First-principles data

When Sm$_9$Sb$_5$O$_5$ in P4/n, tetragonal is calculated with r²SCAN, the Fermi-level DOS projected onto Sm 5d orbitals (per eV per Sm atom) is 0.43, the Fermi-level DOS projected onto Sb 5s orbitals (per eV per Sb atom) is 0.004, the Fermi-level DOS projected onto Sb 5p orbitals (per eV per Sb atom) is 0.071 and the Fermi-level DOS projected onto O 2p orbitals (per eV per O atom) is 0.027. When Zn$_2$Gd$_2$SbAsO$_2$ in P4mm, tetragonal is calculated with r²SCAN, the magnetic moment is 0.00 μB per atom. We ran r²SCAN on Hf3IrCu2 in P-3m1 and found that its unscreened Drude plasma frequency ħω_p is 3.04 eV, its smallest principal value of unscreened ħω_p is 2.89 eV, its energy of the lowest-lying plasmon is 14.56 eV, its quasi-static Q$_{LSPR}$ (−ε$_1$/ε$_2$) at 633 nm is 0.47, its percentage of solar radiation absorbed by an opaque slab is 41 % and its visible light transmission (VLT) through a 10 nm film is 32 %. When USiO4 in I41/amd is calculated with r2SCAN+U, the electric field gradient V$_{zz}$ at Si is -1.79 ×10²¹ V/m², the asymmetry parameter of the electric field gradient at Si is 0.02, the electric field gradient V$_{zz}$ at O is 5.08 ×10²¹ V/m², the asymmetry parameter of the electric field gradient at O is 0.28, the abs(C$_Q$) for O is 3.14 MHz and the maximum oxygen nuclear quadrupole resonance (NQR) frequency is 0.928 MHz. When AuKS$_3$ in C2/c, monoclinic is calculated with r2SCAN+rVV10, the cell volume per atom is 25.6 A^3/atom. When BiNa$_2$SbO$_4$ in C2, monoclinic is calculated with r²SCAN, the theoretical minimum vertical gap between the valence and conduction bands is 1.53 eV. We ran r²SCAN on LaCo2Ga in Pmma and found that its electronic DOS at the Fermi energy is 0.82 per eV per atom. We ran r²SCAN on Mn$_5$VTa$_4$ in P4/mmm, tetragonal and found that its D(E$_F$) with spin-orbit interaction is 0.39 per eV per atom and its atomization energy per atom with SOC is 5.20 eV atom⁻¹. We ran r²SCAN on Zr2VRh in P4/mmm and found that its abs(C$_Q$) for V is 3.61 MHz, its maximum vanadium nuclear quadrupole resonance (NQR) frequency is 0.774 MHz, its electric field gradient V$_{zz}$ at Rh is -8.34 ×10²¹ V/m² and its asymmetry parameter of the electric field gradient at Rh is 0.00. We ran r²SCAN on GaPt$_{12}$Y$_3$ in P4/mmm, tetragonal and found that its D(E$_F$) with spin-orbit interaction is 0.69 per eV per atom. We ran r²SCAN on SnAl$_4$O$_7$ in Pmn2$_1$, orthorhombic and found that its ΔE(VB1–VB2) is 0.00 eV. When GaInMg$_2$ in P4/mmm, tetragonal is calculated with r²SCAN, the color coordinate L* is 90, the colour parameter a* is -4, the CIELAB b* is -4 and the metric chroma C*$_{ab}$ is 6. When Fe$_2$CsCl$_8$ in C2/m, monoclinic is calculated with r2SCAN+U+rVV10, the formation enthalpy is -1.13 eV atom⁻¹. We ran r2SCAN+rVV10 on BiIn$_3$Mg in P-1, triclinic and found that its B$_0$ is 40 GPa. When AlHf$_2$Si in Amm2, orthorhombic is calculated with r²SCAN, the unscreened Drude plasma frequency ħω_p is 4.24 eV, the smallest principal value of unscreened ħω_p is 3.68 eV, the energy of the lowest-lying plasmon is 17.81 eV, the percentage of solar radiation absorbed by an opaque slab is 49 %, the visible light transmission (VLT) through a 10 nm film is 26 % and the hyperbolic window width is 0.00 eV. We ran r²SCAN on Au$_2$Y in Cmcm, orthorhombic and found that its worst-axis ρ$_{0λ}$ is 21.3 ×10⁻¹⁶ Ω m².